the (010) monoclinic Al1 Ga2 P2 Sb1 surface [Cm] (film 8.0 angstroms in thickness) was studied in SCAN (remark: doubtful: it includes the strain energy of another functional's geometry), where its specific surface energy equals 0.76 J/m^2. Within r2SCAN, orthorhombic Mo2 Nb1 Ta2 V1 W2 [Cmcm] is found to have an atomic volume of 16.2 Å³ per atom. Within r2SCAN, Mn on the Tl site in orthorhombic Na1 O1 Tl1 [Pmmn] (substitution level 1/8) (remark: doubtful: the moment doesn't fit the electron count, so bands are partly filled on this k-mesh) is found to have a net spin magnetisation per cell of 5.036 μB and a maximum local spin moment of 3.895 μB. Within PBEsol, monoclinic I4 In2 Sr1 [C2/m] (remark: without LO-TO splitting) is found to have a highest optical phonon frequency at Γ of 132 1/cm. Within PBEsol, tetragonal Rh5 Sc4 Zr1 [P4/mmm] is found to have a ΔEf of -0.95 eV atom⁻¹. A neutral interstitial H atom in orthorhombic Ge3 Sc5 [Fmmm] (32-atom supercell) was studied in r2SCAN, where its electronic density of states near the Fermi level (within about 0.4 eV) equals 0.913 states/eV per atom. Mn2IrAl [F-43m] was studied in r2SCAN, where its lattice constant a equals 6.107 angstrom. The (010) surface of MoCoNi2Si5 [Imm2] (7.6 Å film) was studied in optPBE-vdW, where its electron work function equals 4.69 eV. A neutral Li interstitial in LiMnO4 [Cmcm] (48-atom cell) was studied in r2SCAN, where its max. displacement of host atoms equals 0.094 angstrom. A nanosheet of monoclinic ordered PtS0.5Se1.5 [Pm] (layer count 1) was studied in HSE06+D3, where its calculated minimum direct band gap equals 2.092 eV. Within optB88-vdW, the (10-10) surface of Hf3IrAl3Si2 [P-62m] (17.0 Å film) is found to have an electronic density of states near the Fermi level (within about 0.2 eV) of 0.577 states/eV per atom. Within r²SCAN+SOC, the (100) surface of Sc2S2Se [Immm] (7.4 Å film) (remark: doubtful: it includes the strain energy of another functional's geometry) is found to have a specific surface energy of 0.97 J/m^2.